First-principles data

| crystal | space group | system | method | remark | result |
|---|---|---|---|---|---|
| monoclinic HfO2 | - | Ba_{Hf} center, charge -1, spin 1/2, about C1 symmetry, nucleus: Hf with 7 O at 1.98 to 2.33 Å, 2.28 Å from the atom with the most spin | hybrid DFT (HSE06) | this charge is never the stable one; the isotropic part lacks core polarization | isotropic ¹⁷⁷Hf hyperfine coupling a -20.1 MHz; axial ¹⁷⁷Hf hyperfine coupling b (A∥ = a + 2b) -0.63 MHz |
| HCO adsorbed on Ru(0001) precovered with 1.3 chd per nm² | - | 1.59 nm² cell, chd: 1,3-cyclohexadiene | r²SCAN+rVV10//rev-vdW-DF2 | the same calculation in rev-vdW-DF2 missed its lab check on clean surfaces; an adsorbed state may be short-lived; the search may have missed a lower arrangement of the layer; the clean surface's cell may differ in width | change in adsorption energy from the clean surface (positive if weaker) -0.01 eV |
| 4H-SiC | P63mc | Ir on Si's site, 4H polytype, charge 0, spin 1/2, on the hexagonal site of Si, about Cs symmetry, nucleus: Ir with 4 C at 1.99 to 2.05 Å, part of the defect and with the most spin | hybrid DFT (HSE06) | transition-metal guests' couplings missed their lab check; much of the isotropic part may be the PAW potential's error; the PAW potential made test molecules' isotropic parts too large; the orbital term is left out, and may be large; the isotropic part lacks core polarization; in a test radical the isotropic part was over 25% off the all-electron value | principal ¹⁹³Ir hyperfine value (smallest in size) 21.4 MHz; principal ¹⁹³Ir hyperfine value (middle in size) -56.9 MHz; principal ¹⁹³Ir hyperfine value (largest in size) -67.4 MHz |
| unpassivated, adsorbate-free Si(001) surface, 2×1 | - | neutral S atom on Si's site, 2.36 nm² cell | r²SCAN+rVV10 | its electronic state is in doubt; the reference's carrier lies at the surface, so it depends on that one's depth | mean length of the S atom's bonds to the host (in the third atomic layer (under a dimer row)) 2.38 Å; mean length of the S atom's bonds to the host (in the fourth atomic layer (between the dimer rows)) 2.46 Å |
| (101)-oriented α-cristobalite SiO2 with a single-silanol surface concentration of 4.9 × 10¹⁴ cm⁻² | - | Si atom (in Cl2Si; bonded to 2 Cl, and to 2 O of the surface) of the adsorbed product of the step O-H* + O-SiCl3* → (O)2SiCl2* + HCl (earlier: SiCl4 binds at O-H and loses Cl as HCl), coverage 0.61 per nm² | r²SCAN on r²SCAN+rVV10 geometries | the product may have lower forms | Bader charge of Si (ground state) 3.09 e; Bader charge of Si (with the core hole, counting its charge) 2.95 e; adsorbate's gain of Bader electrons with the core hole (which overstates the charge transfer) 0.42 |
| polar orthorhombic (Pca21) Hf0.5Zr0.5O2 with Sr on 3.12% of the cation sites and compensating vacancies on 1.56% of the O sites | - | (111) film at +2% biaxial strain, one quasi-random Zr16Hf15SrO63 cell, uniform polarization reversal with oxygen crossing the cation planes, through Pbcm | HSE06 on r²SCAN+rVV10 geometries | - | calculated band gap (at the transition state) 4.97 eV |
| (10-14) facet of FeCl2 | - | reaction Fe* + TMEDA(g) → Fe(TMEDA)* (TMEDA = tetramethylethylenediamine) at a top Fe atom (originally bonded to 5 Cl), 1.50 nm² cell | rev-vdW-DF2//r²SCAN+rVV10 | not checked against measurements; its electronic state is in doubt | reaction energy of the ligand's uptake -1.30 eV |
| the transition state for diffusion of S into the Ta(110) surface | - | 1.6 S atoms/nm², between its most stable site up to 2.15 Å deep and that 2.15 to 4.3 Å deep | rev-vdW-DF2 | the saddle leads to a state with a displaced host atom | height of S above the clean surface's top atoms -1.63 Å; distance from S to the nearest Ta 2.24 Å; Bader charge of S -1.35 e |
| 3-atom Re cluster on the bare RuAl(110) surface | - | unreacted with the surface | DFT-PBEsol | the same calculation in r2SCAN+rVV10 missed its lab check | energy of the heaped or upright form less the flat-lying form 1.41 eV |
| the reaction CH3I* → CH3* + I* on Pt(111) | - | - | harmonic transition-state theory on rev-vdW-DF2 | this method missed its lab check on barriers | log10 of the forward rate constant in s⁻¹ (200 °C) 6.9; log10 of the forward rate constant in s⁻¹ (300 °C) 7.9; log10 of the forward rate constant in s⁻¹ (400 °C) 8.7; log10 of the backward rate constant in s⁻¹ (300 °C, per site at unit coverages) -3.2; log10 of the reaction probability per collision from the gas (300 °C) 0.0 |
| Si3≡Si• center with its central Si replaced by B near the interface between Si2N2O and Si(001) | - | 1.0 Å into the Si from interface 2 | hybrid DFT (HSE06) | one site in one model | net spin moment (charge state 0) 0.00 μB; length of the B atom's shortest bond, to Si (charge state 0) 2.068 Å; intrinsic atomic orbital (IAO) charge of the B atom (charge state 0) -0.39 e |
| diamond cubic Si | Fd-3m | Se on Si's site next to interstitial H, charge 0, spin 1/2, about C3v symmetry, nucleus: Si with 4 Si at 2.35 to 2.36 Å, 5.84 Å from the atom with the most spin, mean of 3 alike | r²SCAN on HSE06 geometries | the cell is far too small for this state | net spin on the atom (in its Voronoi cell) 0.005 electrons |
| CH3F adsorbed on Si/Ti-terminated C54-TiSi2(131) (axes a < b < c) | - | - | detailed balance with unit sticking on r²SCAN+rVV10//rev-vdW-DF2 | the same calculation in rev-vdW-DF2 missed its lab check on binding energies | log10 of the desorption rate constant in s⁻¹ (200 °C) 6.0; log10 of the desorption rate constant in s⁻¹ (300 °C) 7.5; log10 of the desorption rate constant in s⁻¹ (400 °C) 8.5 |
| bare Mo(110) surface | - | band of the in-plane vibration of H bonded to three Mo (mixed with the up-and-down vibration of H bonded to three Mo; 2 modes per cell) at the reacting site after the step Me* → CH2* + H* (earlier: Me is adsorbed alone), 1.1 nm² cell | rev-vdW-DF2 | not checked against measurements; the product may have lower forms | infrared intensity (per cell, field normal to the surface) 0.4 km/mol |
| hydroxyl-covered α-Al2O3(0001) surface bearing 15.3 bridging OH groups nm⁻² | - | reaction O-H* + Fe(iPr-amd)2 → O-Fe(iPr-amd)* + HiPr-amd (first ligand exchange; iPr-amd = N,N'-diisopropylacetamidinato), 1.37 nm² cell | rev-vdW-DF2//r²SCAN+rVV10 | not checked against measurements | adsorption energy before reaction (negative if bound) -0.86 eV; reaction energy (from the separated reactants to the separated products) -0.20 eV; reaction energy (from the separated reactants to the separated products, at the best site found) -0.38 eV; reaction energy (from the separated reactants to the adsorbed products, before desorption) -0.97 eV; desorption energy of the gaseous product 0.77 eV |
| wurtzite AlN | - | (Li_{Al}–S_{N}) defect complex, charge +1, spin 1, about Cs symmetry, nucleus: Al with 4 N at 1.87 to 1.89 Å, 1.89 Å from the atom with the most spin, mean of 4 alike | hybrid DFT (HSE06) | the isotropic part lacks core polarization | principal ²⁷Al hyperfine value (smallest in size) -13.1 MHz; principal ²⁷Al hyperfine value (middle in size) -14.3 MHz; principal ²⁷Al hyperfine value (largest in size) -14.5 MHz |
| amorphous indium gallium zinc oxide with an atomic ratio of In:Ga:Zn = 3:2:1 | - | O atom (bonded to 1 In and 2 Ga at 1.84 to 2.24 Å), defect-free, quenched sample 6 | DFT (r2SCAN) | such values missed their lab check; a learned potential made the glass | quadrupole coupling C_Q of ¹⁷O 5.04 MHz; field-gradient asymmetry η 0.18 |
| HfSiO4 | I41/amd | P on Si's site next to Ti on Hf's site, charge -3, spin 1, about C1 symmetry, nucleus: Ti with 7 O at 2.10 to 2.44 Å, part of the defect and with the most spin | PBEsol on HSE06 geometries | not checked against measurements | quadrupole coupling eQVzz/h of ⁴⁷Ti 45.7 MHz |
| Hf/o-Hf0.5Zr0.5O2/Hf stack in short circuit ((001)-oriented Pca2_1 film, (0001)-oriented metal) | - | 8 cation planes thick, ordered alloy, hcp Hf strained to fit the film, abrupt single-domain model, polarization counted from cubic fluorite | PBEsol on r²SCAN+rVV10 geometries | the same calculation in HSE06 missed its lab check; the electrode is strained by up to 5.1% | electron barrier (interface that the polarization points toward) 1.29 eV |
| amorphous InGaZnO4 | - | O atom (bonded to 3 In and 1 Zn; 3.48 Å from the defect) at an O vacancy with one H 3.5 Å away (charge -1; as H on metal; the missing O was bonded to 3 In and 1 Ga; the metals nearest to the vacant site are In at 1.6 Å, In at 1.8 Å, In at 2.2 Å, Zn at 3.5 Å and Ga at 3.6 Å) | LAK on r²SCAN geometries | such values missed their lab check; a learned potential made the glass; metals trap two of the electrons, and in HSE06 such forms are almost never as stable as charge +1 | quadrupole coupling C_Q of ¹⁷O 1.73 MHz |
| wurtzite GaN | - | (Be_{Ga}–Zn_{Ga}) defect complex, charge -1, spin 1/2, about C1 symmetry, nucleus: Zn with 4 N at 1.97 to 2.30 Å, part of the defect, 2.3 Å from the atom with the most spin | r²SCAN on HSE06 geometries | the isotropic part lacks core polarization | isotropic ⁶⁷Zn hyperfine coupling a -44.2 MHz; axial ⁶⁷Zn hyperfine coupling b (A∥ = a + 2b) 6.79 MHz |
| CH2C(O)CCHC/Ir(100) adsorption system | - | - | RPBE//rev-vdW-DF2 | the same calculation in rev-vdW-DF2 missed its lab check | formation energy (against CH4(g), H2O(g) and H2(g)) 6.83 eV |
| reaction Co(iPr-dad)2* → Co(iPr-dad)* + iPr-dad* on Co/Si-terminated CoSi(100) precovered with 2.6 CH3 per nm² | - | 1.56 nm² cell, iPr-dad: 1,4-diisopropyl-1,4-diazabutadiene | rev-vdW-DF2 | this method missed its lab check on clean surfaces' barriers; the program warned about an electronic state; no saddle, and the path may rise further | energy of the proposed path's top above the adsorbed reactant 1.73 eV |
| monoclinic ZrO2 | P21/c | (Mg_{Zr}–Ti_{Zr}) defect complex, charge -1, spin 1/2, about C1 symmetry, nucleus: Zr with 7 O at 2.06 to 2.26 Å, 2.26 Å from the atom with the most spin | r²SCAN on HSE06 geometries | this charge is never the stable one; the isotropic part lacks core polarization; in a test radical the isotropic part was over 25% off the all-electron value | axial ⁹¹Zr hyperfine coupling b (A∥ = a + 2b) 0.33 MHz |